Simulation summary

[PBEsol] RbHS (rubidium hydrosulfide) (Cmc2_1), at 3 GPa (remark: without LO-TO splitting): ω_max(Γ) = 2146 cm-1